formula, space group, case, method, result
TiCuAl4, I4/mmm, "Ag substituting for Cu, 1 in 4", PBEsol, substitution energy 0.32 eV
tetragonal BiGaIn6, "P4/mmm, #123", "neutral native Ga interstitial, 32-atom cell, from the pure elements", r²SCAN, defect formation energy 0.26 eV
Ga6PAs5, C2, -, HSE06, volume 22.5 Å³/atom
orthorhombic Al3Rh, "Pnma, #62", -, PET-OMat-S (machine-learned potential), shear modulus (Hill average) 45.69 GPa; Young's modulus (Hill average) 122.1 GPa; highest zone-centre vibration of the computed cell 410.8 cm⁻¹; Poisson's ratio (Hill average) 0.336; longitudinal speed of sound in a polycrystal 6.228 km/s; transverse speed of sound in a polycrystal 3.097 km/s